Simulation summary

SiHCl adsorbed on W(110) / rev-vdW-DF2 (remark: this method missed its lab check; some starts fell apart, so it may be short-lived) / ΔE_form with SiH4, HCl and H2 gases as the energy reference -2.82 eV
surface ring cyclo[C(CH2CH3)(SiI2)CHCHCHCH] on Si-terminated IrSi(011) (in the setting with b < a < c) / RPBE//rev-vdW-DF2 (remark: the same calculation in rev-vdW-DF2 missed its lab check) / ΔE_form (ref. CH4(g), SiH4(g), HI(g), H2(g)) 5.95 eV
reaction Ru(Me-amd)* → Ru(CH3NC(CH3)NCH2)* + H* on Al-terminated RuAl(100), Me-amd: N,N'-dimethylacetamidinate / rev-vdW-DF2 (remark: this method missed its lab check; the barrier may be too low, as DFT didn't follow the whole path) / activation energy from the adsorbed reactant 0.94 eV
[Sr(H3SiO4)(H2O)6]⁺ cation in water, dodecahedral, singlet, ligand bound by 1 O and 1 OH, protonated at O ×2 and coordinated O; ligand, in any protonation state: silicate / B3LYP-D4/C-PCM with 12 explicit outer waters / mean bond length from Sr to the ligand's OH 2.604 Å / ⟨r(Sr–O_lig)⟩ 2.653 angstrom / average Sr–OH₂ bond length 2.658 angstrom / number of H-bonds donated by the solute to the outer waters 12 / number of hydrogen bonds donated to the solute by outer-shell water molecules 5
wurtzite ZnO in P63mc, interstitial Co, in the lowest form on its migration path / HSE06 (remark: a rival form or path lies close; the supercell may bias an open shell's anisotropy; a doubtful electronic state; not checked against measurements) / lowest diagonal component of the elastic dipole tensor in its principal axes, for charge state +2 and a Fermi level at the valence band edge (positive if it swells the crystal) 8.4 eV / elastic dipole tensor, middle principal component, q = +2, E_F at VBM, positive if the defect expands the lattice 13.9 eV / elastic dipole tensor, max. principal value (q = +2, E_F at VBM, > 0 for expansion) 13.9 eV
one F atom replacing one O atom in a-InGaZnO4, O site, original bond lengths 1.83 Å (Ga) and 2.11, 2.18, 2.27 Å (In) / DD-PBE0 (remark: a learned potential made the glass; not checked against measurements; one site in one model) / energy of the oxygen vacancy filling reaction with half a molecule of F2 (defect charge 0 unfilled and +1 filled, Fermi level at the conduction band minimum, negative if favoured) -4.02 eV / energy of the oxygen vacancy filling reaction with half a molecule of F2 (defect charge +2 unfilled and +1 filled, Fermi level at the conduction band minimum, negative if favoured) -5.42 eV
C2H5 adsorbed on (111)-oriented, Al/Sc-terminated Al3Sc after predeposition of 13.8 Al atoms per nm², slab area 1.16 × 10⁻¹⁴ cm² per cell / rev-vdW-DF2 / Bader charge on the adsorbate (net) -0.69 e / ΔΦ (after minus before adsorption) -0.05 eV / harmonic ν_max of the adsorbate 2967 cm^-1
the transition state of the gas-phase insertion SiHCl3 + SiH2 → SiH2ClSiHCl2, singlet path / ωB97X-D3(BJ) / r_Si–Cl (breaking bond) 2.14 angstrom / Mayer bond order (MBO) of the Si–Cl bond being broken 0.88 / forming Si-Si bond distance 2.68 angstrom / Mayer BO (Si-Si, forming) 0.48 / bond-forming Si···Cl distance 2.40 angstrom / Mayer bond order (MBO) of the Si–Cl bond being formed 0.53
a-Si3N4 surface bearing 4.3 NH2 groups and 4.3 NH groups per nm², reaction N-H* + HfCp(OMe)3 → N-Hf(C5H5)(OMe)2* + MeOH (HfCp(OMe)3 = (cyclopentadienyl)trimethoxohafnium), 1.16 nm² of surface per supercell / r2SCAN+rVV10 (remark: not checked against measurements; its edge-sharing tetrahedra may be unusually reactive; one patch of a glass that a learned potential made; the slab has a lower form) / final-state energy with products adsorbed, relative to reactants at infinite separation -0.62 eV / overall energy change of reaction from isolated reactants to isolated products -0.13 eV / desorption energy E_des of the gas-phase product 0.50 eV
free-standing 1T-PtS2 monolayer with an Pt interstitial inside the layer / rev-vdW-DF2 (remark: the same atoms are lower as another defect; not checked against measurements) / neutral defect formation energy referenced to fcc Pt 2.75 eV / zero-charge formation energy in Pt-rich growth conditions 2.75 eV / zero-charge formation energy in S-rich growth conditions 3.74 eV
the gas-phase dissociation Nb(SH)4 → Nb(SH)3 + SH / ωB97M-V//ωB97X-D3(BJ) (remark: not checked against measurements) / dissociation energy at 0 K 3.40 eV
rock-salt TiC in Fm-3m, N on C's site / r2SCAN (remark: not checked against measurements) / relaxation volume -1.4 Å3 / rate of change of formation energy with (001) in-plane biaxial tensile strain 36 meV/% / formation energy change per unit tensile strain under [100] uniaxial stress 14 meV/%
bulk ZrF4 in C2/c, etch reaction ZrF4(s) + 3 CH3OH(g) → ZrF(OCH3)3(g) + 3 HF(g) / HSE06-D3(BJ)//r2SCAN+rVV10 (remark: only r2SCAN+rVV10 has a lab check's verdict) / overall reaction energy per atom removed 3.49 eV
peracetic acid oxidation of the Si–H bond of the Si model cluster Si(SiH3)2(OH)–H in aqueous solution, 3 additional explicit water molecules, 1 M etchant, single-step oxidation, alternative to the lowest pathway found / PBE0-D3(BJ)/SMD//B3LYP-D4 (remark: this method missed its lab check) / Gibbs free energy of activation ΔG‡ at 25 °C for the greatest climb from the reactants or any previously reached minimum 99.1 kJ mol⁻¹
the gas-phase dissociative ionization e⁻ + SnCl(OEt) → Sn(OEt)⁺ + Cl + 2 e⁻ / r2SCAN-D4//ωB97X-D3(BJ) (remark: not checked against measurements) / thermodynamic threshold energy at 0 K 10.61 eV
free pair of neutral nitrogen and bromine atoms, lowest-energy electronic solution found, head-on encounter, energy as E_CM / scalar-relativistic Hartree-Fock (remark: not checked against measurements) / apsis of the collision at 1 eV 1.536 angstrom / apsis of the collision at 3 eV 1.419 angstrom / apsis of the collision at 10 eV 1.244 angstrom / apsis of the collision at 30 eV 1.057 angstrom / apsis of the collision at 100 eV 0.832 angstrom / apsis of the collision at 300 eV 0.606 angstrom
an intermediate of the gas-phase ligand exchange WOF4 + AlCl3 → WOClF3 + AlCl2F, singlet, with both the old and the new bonds / ωB97M-V//ωB97X-D3(BJ) (remark: not checked against measurements) / ΔH(298 K) relative to separated reactants -105.8 kJ mol⁻¹
4H-SiC, technetium substitutional on silicon (Tc_Si), k configuration on the Si sublattice, M(q = +1) = 2 μ_B, M(q = 0) = 1 μ_B / HISS (remark: such values missed their lab check) / vertical transition energy for radiative electron capture, initial charge state +1 1.58 eV / vertical absorption energy for exciting an electron from the defect at charge 0 to the conduction band 2.13 eV / E_em^vert (h⁺ capture, initial q = 0) 1.55 eV / vertical excitation energy from the VBM to the defect level, initial charge state +1 2.10 eV
RuO on Zn/Ru(0001) at an Zn precoverage of 13.8 atoms/nm², slab area 1.02 × 10⁻¹⁴ cm² per cell / rev-vdW-DF2 (remark: this method missed its lab check on clean surfaces) / formation energy (reference species: Ru(s), H2O(g), H2(g)) 0.00 eV / change in E_ads with respect to the pristine surface (positive = less strongly bound) -1.22 eV
Si(100)-(2×1), with one NH2 and one H on each dimer, and every NH2 on the same side of the row, recoil ejection of SiH from the surface, kick along the outward normal to the group SiH as a whole, which has 3 Si-Si bonds to the surface and whose Si lies 2.28 Å below the highest atom, 1.18 nm² cell at 0 K / r2SCAN molecular dynamics (remark: not checked against measurements) / kinetic energy left in the outward centre-of-mass motion of SiH once free of the surface, estimated for a recoil of 9.659 eV 0.28 eV / kinetic energy left in the outward centre-of-mass motion of SiH once free of the surface, estimated for a recoil of 10.15 eV 1.54 eV
α-cristobalite SiO2(101) surface with 4.9 single silanol groups per nm², band of the symmetric C-H stretch of CH3 bonded to Si (2 modes per cell) at the reacting site after the step O-H* + SiMe3Cl → O-SiMe2Cl* + CH4, computational cell 1.6 nm² in area / PBEsol (remark: the product may have lower forms) / average length of the stretching bonds 1.104 angstrom
the gas-phase reaction BCl2(NMe2) → BCl2 + NMe2 / a collision-limit estimate on ωB97M-V//PBE0-D3(BJ) (remark: not checked against measurements) / upper bound on log10(k∞/s⁻¹) at 200 °C -38.3 / upper bound on log10(k∞/s⁻¹) at 300 °C -28.2 / upper bound on log10(k∞/s⁻¹) at 400 °C -21.1
NiSi2 film grown by thermal ALD from successive Ni(CH2CHCH2)2, SiH4 and H2 exposures, in that order, on Si-terminated NiSi2(111), doses: 10 Pa for 2 s then 100 Pa for 10 s then 100 Pa for 10 s, with 5 s purges / a mean-field microkinetic model on RPBE//rev-vdW-DF2 (worse than guessing on published processes) (remark: this model missed its lab check; growth from the precursor alone may be false; the model has no sink for the precursor's carbon, so any that stays limits growth; saturation is unsure, as dense layers rebuild the surface; unlimited, CVD-like growth from an endless supply of gas, off the film's composition, with solid C favoured) / net Ni deposition per ALD cycle at 300 °C 12 atoms/nm² / net Si deposition per ALD cycle at 300 °C 0.00 atoms/nm²
non-crystalline In–Ga–Zn oxide with [In]:[Ga]:[Zn] = 2:1:2, O atom (bonded to 3 In and 1 Zn; 3.97 Å from the defect) at interstitial H (charge +1; as a hydroxyl; nearest metals Zn at 2.4 Å, Zn at 2.5 Å, In at 2.8 Å, Ga at 3.0 Å and In at 3.1 Å) / LAK on r2SCAN geometries (remark: such values missed their lab check; a learned potential made the glass) / C_Q (e²qQ/h) of ¹⁷O -1.40 MHz
CoSi2 in Fm-3m, molybdenum in an interstitial position (Mo_i) / RPBE + defect scattering theory (remark: not checked against measurements) / residual resistivity per atomic percent in the dilute limit 15.0 μΩ cm per at.%
bare Cu(111) versus amorphous SiO2 with 4.1 OH per nm², initial uptake of HfI4 with no inhibitor, precursor at 10 Pa / transition-state theory on optB88-vdW//r2SCAN+rVV10 (no better than guessing on published processes) (remark: r2SCAN+rVV10 missed its lab check on sticking probabilities; first steps on ideal surfaces, not a film's selectivity; one patch of a glass that a learned potential made; the reference surface relaxed to a lower form; the slab has a lower form; this approach missed its lab check on selectivity; uptake on Cu(111) may be too high) / log10 of the Cu(111)/SiO2 uptake rate ratio at 150 °C 0.0 / log10 of the Cu(111)/SiO2 uptake rate ratio at 250 °C 0.0 / log10 of the Cu(111)/SiO2 uptake rate ratio at 350 °C -0.8
aqueous GeCl(OH)2-OGeH3 + H3PO4 reaction (Ge–O cleavage, GeO2 cluster model), 3 additional explicit water molecules, 1 M etchant, associative mechanism / ωB97M-V/SMD//B3LYP-D4 (remark: this method missed its lab check) / reactant complex (RC) electronic energy relative to infinitely separated reactants -53.9 kJ mol⁻¹ / ΔE‡_el (separated reactants → TS1, Ge-O bond formation) -44.7 kJ mol⁻¹ / first-intermediate (adduct) electronic energy relative to the free reactants -62.0 kJ mol⁻¹ / electronic energy of TS2 (H transfer) relative to the separated reactants -45.4 kJ mol⁻¹ / electronic energy of the addition intermediate Int2 relative to the separated-reactant asymptote -52.8 kJ mol⁻¹ / TS3 electronic energy (Ge-O bond breaks, vs. free reactants) -38.3 kJ mol⁻¹
K3Au5Tl in Imma, after r2SCAN structural relaxation, unit cell with a < c < b / LAK / G/A (ballistic) across (001) 0.171 ×10¹⁵ S/m² / G/A (ballistic) across (100) 0.245 ×10¹⁵ S/m² / G/A (ballistic) across (010) 0.163 ×10¹⁵ S/m² / G/A (ballistic) across (110) 0.244 ×10¹⁵ S/m² / G/A (ballistic) across (101) 0.224 ×10¹⁵ S/m² / G/A (ballistic) across (011) 0.168 ×10¹⁵ S/m²
m-HfO2 (110) slab in vacuum (P21/c, 8 cation layers), after adsorption of 3 NH3 per 38 Å² on each of the two surfaces / LDA on r2SCAN+rVV10 geometries (remark: not checked against measurements; some molecules are loosely bound and turn easily; sensitive to the arrangement of H) / magnitude of the vacuum-level step across the film 0.01 eV
zinc-blende GaP in F-43m, Co on Ga's site, in its lowest form at each charge / HSE06 (remark: not checked against measurements) / hydrostatic strain-induced shift in formation energy for charge state q = 0 at ΔV/V = -1.5% -27 meV / hydrostatic strain-induced shift in formation energy for charge state q = 0 at ΔV/V = +1.5% 23 meV / formation energy relative to the unstrained crystal at -2% biaxial strain in the (001) plane, most stable orientation, defect charge 0 -127 meV / formation energy relative to the unstrained crystal at +2% biaxial strain in the (001) plane, most stable orientation, defect charge 0 -71 meV / E_form(ε = -1%) − E_form(ε = 0), uniaxial σ ∥ [110], q = 0, lowest-energy orientation -62 meV / E_form(ε = +1%) − E_form(ε = 0), uniaxial σ ∥ [110], q = 0, lowest-energy orientation -14 meV
clean (110) facet of Mo, reaction Ru(EtCp)2 → Ru(EtCp)* + EtCp* (Ru(EtCp)2 = bis(ethylcyclopentadienyl)ruthenium) at a full inhibitor layer of butanal (bound by butanal → C4H7O* + ½ H2; 5.9 per nm²), at a gas pressure of 10 Pa, in a 1.54 nm² simulation cell / transition-state theory on rev-vdW-DF2//r2SCAN+rVV10 (remark: not checked against measurements; a structure isn't fully relaxed; from a constrained structure, not a true saddle; its electronic state is in doubt; the final products' energy is unknown; with estimated vibrations) / log10 of the net rate per site in s⁻¹ at 150 °C, ignoring competing reactions -97.9 / log10 of the net rate per site in s⁻¹ at 250 °C, ignoring competing reactions -79.5 / log10 of the net rate per site in s⁻¹ at 350 °C, ignoring competing reactions -67.0
reaction [Zn(H2O)6]²⁺ + C2H3N ⇌ [Zn(C2H3N)(H2O)5]²⁺ + H2O in aqueous solution, ligand, in any protonation state: acetonitrile / LC-ωPBE-D3(BJ)/SMD//B3LYP-D4 with no outer waters (remark: the same calculation in ωB97M-V/SMD missed its lab check; the method's mean absolute error on like measurements is 8.8 log units) / base-10 logarithm of the binding constant K at 25 °C 0.2